1. Ge(110), with one H on each top Ge atom, after adsorbing 1.5 HCl per nm², 1.36 nm² cell: r2SCAN+rVV10 (remark: a rebuilt layer, which a real surface needn't reach; from a provisional projection) mean H-Ge ICOHP (added H bonded to 1 Ge) -6.10 eV, mean H-Ge bond order ICOBI (added H bonded to 1 Ge) 0.95